| Formula | Space group | Theory | Result |
|---|---|---|---|
| cubic ZrVZn$_4$ | F$\bar{4}$3m, #216 | r²SCAN | mean Bader charge on zirconium atoms 1.34 e; mean Bader charge on vanadium atoms 0.64 e; mean Bader charge on zinc atoms -0.49 e |
| rhombohedral Ba$_8$As$_3$PI$_4$ | R$\bar{3}$m, #166 | r²SCAN+rVV10 | mean Bader charge on barium atoms 1.35 e; mean Bader charge on arsenic atoms -1.87 e; mean Bader charge on phosphorus atoms -1.91 e; mean Bader charge on iodine atoms -0.82 e |
| rock-salt TlCl | Fm-3m | r²SCAN+rVV10 | mean Bader charge on thallium atoms 0.73 e; mean Bader charge on chlorine atoms -0.73 e |
| monoclinic Ca$_3$MgPa$_2$N$_6$ | C2/m, #12 | r²SCAN | mean Bader charge on calcium atoms 1.46 e; mean Bader charge on magnesium atoms 1.71 e; mean Bader charge on protactinium atoms 2.48 e; mean Bader charge on nitrogen atoms -1.84 e |
| rhombohedral CrZr$_3$S$_6$ | R$\bar{3}$, #148 | r²SCAN | mean Bader charge on chromium atoms 1.22 e; mean Bader charge on zirconium atoms 2.01 e; mean Bader charge on sulfur atoms -1.21 e |
| tetragonal CsBa$_2$Cr$_2$F$_{11}$ | I4/mmm, #139 | r²SCAN+U | mean Bader charge on cesium atoms 0.95 e; mean Bader charge on barium atoms 1.75 e; mean Bader charge on chromium atoms 2.04 e; mean Bader charge on fluorine atoms -0.77 e |
| C2H6N4O4PRb | Fdd2 | r²SCAN+rVV10 | mean Bader charge on rubidium atoms 0.90 e; mean Bader charge on carbon atoms 2.00 e; mean Bader charge on phosphorus atoms 3.77 e; mean Bader charge on oxygen atoms -1.42 e; mean Bader charge on nitrogen atoms -1.48 e; mean Bader charge on hydrogen atoms 0.49 e |
| monoclinic RbNbOBr$_4$ | C2, #5 | r²SCAN+rVV10 | mean Bader charge on rubidium atoms 0.84 e; mean Bader charge on niobium atoms 2.42 e; mean Bader charge on oxygen atoms -1.04 e; mean Bader charge on bromine atoms -0.56 e |
| monoclinic Ca$_4$AcO(BO$_3$)$_3$ | Cm, #8 | r²SCAN | mean Bader charge on calcium atoms 1.62 e; mean Bader charge on actinium atoms 2.29 e; mean Bader charge on boron atoms 2.40 e; mean Bader charge on oxygen atoms -1.60 e |
| rhombohedral C$_3$H$_9$AlO$_9$ | R$\bar{3}$, #148 | r²SCAN+rVV10 | mean Bader charge on aluminum atoms 2.62 e; mean Bader charge on hydrogen atoms 0.48 e; mean Bader charge on carbon atoms 1.70 e; mean Bader charge on oxygen atoms -1.33 e |
| triclinic C$_{13}$H$_{14}$ClNO$_7$S | P$\bar{1}$, #2 | r²SCAN+rVV10 | mean Bader charge on carbon atoms 0.45 e; mean Bader charge on hydrogen atoms 0.09 e; mean Bader charge on oxygen atoms -1.23 e; mean Bader charge on nitrogen atoms -1.51 e; mean Bader charge on sulfur atoms 3.14 e; mean Bader charge on chlorine atoms -0.25 e |
| monoclinic K$_3$GaS$_3$ | P2$_1$/c, #14 | r²SCAN+rVV10 | mean Bader charge on potassium atoms 0.81 e; mean Bader charge on gallium atoms 1.26 e; mean Bader charge on sulfur atoms -1.23 e |
| Ti2PdAu | P4/mmm | r²SCAN | mean Bader charge on titanium atoms 1.28 e; mean Bader charge on palladium atoms -1.29 e; mean Bader charge on gold atoms -1.27 e |
| monoclinic CeAc$_2$NiO$_6$ | C2/m, #12 | r²SCAN+U | mean Bader charge on cerium atoms 2.25 e; mean Bader charge on nickel atoms 1.32 e; mean Bader charge on actinium atoms 2.26 e; mean Bader charge on oxygen atoms -1.35 e |
| Ti4Ru5Zn | P4/mmm | r²SCAN | mean Bader charge on titanium atoms 1.45 e; mean Bader charge on ruthenium atoms -1.21 e; mean Bader charge on zinc atoms 0.24 e |
| popovite (Cu$_5$O$_2$(AsO$_4$)$_2$) | - | r²SCAN | mean Bader charge on copper atoms 1.23 e; mean Bader charge on arsenic atoms 2.81 e; mean Bader charge on oxygen atoms -1.18 e |